Formula; Functional; Remark; Result
W2C(010) deposited on Mo5Si3(101); r2SCAN+rVV10; -; "work per unit area to separate the interface into two free surfaces 5.37 J m-2; minimum atom–atom distance between film and substrate 2.11 Å; work function of the film minus that of the substrate 0.408 eV"
Al(111) deposited on ScAl3N4(010) [wurtzite (11-20)]; r2SCAN+rVV10; this method failed a lab check: work of separation; work per unit area to separate the interface into two free surfaces 1.78 J m-2